Computed values

DFT-PBE predicts that monoclinic cadmium zinc vanadium oxide CdZnV2O7 [No. 5] has an average distance between V and its 4 nearest neighbours of 1.727 Å.
DFT-PBEsol gives brannerite-type CdV2O6 [C2/m] an average distance between V and its 4 nearest neighbours of 1.770 Å.